Cs₂PdH₄ (P4₂/mnm), electrons by r²SCAN+SOC → highest power factor over relaxation time (with a coefficient of at least 100 microvolt per K, 300 K) 8.5 ×10¹⁰ W/(m K² s)
CuPt-ordered GaAs₀.₅P₀.₅, electrons by r²SCAN+SOC → highest power factor over relaxation time (300 K) 20 ×10¹⁰ W/(m K² s), highest power factor over relaxation time (600 K) 71 ×10¹⁰ W/(m K² s), highest power factor over relaxation time (900 K) 140 ×10¹⁰ W/(m K² s)
BaAl₂Si₂ (Pnma), holes by HSE06+SOC → highest power factor over relaxation time (300 K) 4.3 ×10¹⁰ W/(m K² s), highest power factor over relaxation time (600 K) 12 ×10¹⁰ W/(m K² s), highest power factor over relaxation time (900 K) 22 ×10¹⁰ W/(m K² s)
CaB₅O₇F₃ (Cmc2₁), electrons by r²SCAN+SOC → highest power factor over relaxation time (300 K) 3.3 ×10¹⁰ W/(m K² s), highest power factor over relaxation time (600 K) 9.0 ×10¹⁰ W/(m K² s), highest power factor over relaxation time (900 K) 14 ×10¹⁰ W/(m K² s)
Ga3AsTe2Se (Cm), electrons by HSE06+SOC → highest power factor over relaxation time (300 K) 7.9 ×10¹⁰ W/(m K² s), highest power factor over relaxation time (600 K) 25 ×10¹⁰ W/(m K² s), highest power factor over relaxation time (900 K) 47 ×10¹⁰ W/(m K² s)
cubic perovskite CaTiO₃, holes by r²SCAN+SOC → highest power factor over relaxation time (300 K) 31 ×10¹⁰ W/(m K² s), highest power factor over relaxation time (600 K) 67 ×10¹⁰ W/(m K² s), highest power factor over relaxation time (900 K) 93 ×10¹⁰ W/(m K² s)
Na₃AlF₆ (Immm), holes by HSE06+SOC → highest power factor over relaxation time (300 K) 30 ×10¹⁰ W/(m K² s), highest power factor over relaxation time (600 K) 37 ×10¹⁰ W/(m K² s), highest power factor over relaxation time (900 K) 37 ×10¹⁰ W/(m K² s)
Bi₂Cu₂O₂TeSe (P4mm), holes by r²SCAN+SOC (remark: The undoped crystal's own electrons and holes change the coefficient by 10 μV/K or more up to 10²⁰ per cm³ at 300 K, up to 10²⁰ at 600 K and up to 10²¹ at 900 K, and the second set's often at heavier doping and lower temperature too. Those values, of which some even have their sign reversed, hang on the gap, and on giving electrons and holes the same relaxation time. r2SCAN usually makes a gap too narrow. HSE06 gives these bands a gap of 0.25 eV) → highest power factor over relaxation time (300 K) 35 ×10¹⁰ W/(m K² s), highest power factor over relaxation time (600 K) 50 ×10¹⁰ W/(m K² s), highest power factor over relaxation time (900 K) 51 ×10¹⁰ W/(m K² s)
CsCu₃O₂ (P-3m1), electrons by r²SCAN+SOC → highest power factor over relaxation time (with a coefficient of at least 100 microvolt per K, 300 K) 13 ×10¹⁰ W/(m K² s)
SrGe(PO₄)₂ (C2/c), electrons by HSE06+SOC → highest power factor over relaxation time (with a coefficient of at least 100 microvolt per K, 300 K) 3.3 ×10¹⁰ W/(m K² s), highest power factor over relaxation time (with a coefficient of at least 100 microvolt per K, 600 K) 11 ×10¹⁰ W/(m K² s)
LiBiPd₂O₄ (P4/nmm), electrons by HSE06+SOC → highest power factor over relaxation time (300 K) 5.8 ×10¹⁰ W/(m K² s), highest power factor over relaxation time (600 K) 16 ×10¹⁰ W/(m K² s), highest power factor over relaxation time (900 K) 31 ×10¹⁰ W/(m K² s)
BaCdGe (P6₃/mmc), electrons by HSE06+SOC → highest power factor over relaxation time (300 K) 8.5 ×10¹⁰ W/(m K² s), highest power factor over relaxation time (600 K) 29 ×10¹⁰ W/(m K² s), highest power factor over relaxation time (900 K) 47 ×10¹⁰ W/(m K² s)